Calculated properties

At the PW91 level, FeCuZn4 [#191] shows a magnetic moment per atom of 0.38 μB per atom.